Computed values

Calculations on Pt$_3$Si [Pnma] with AM05 yield a N(E) within ~0.4 eV of E$_F$ of 0.326 states/eV per atom.
Calculations on a (0001) slab of Ba$_3$RuN$_3$ [P6$_3$/m] (10.9 Å thin film) with HSE06 (remark: doubtful: it includes the strain energy of another functional's geometry) yield a surface energy σ of 0.4 J/m².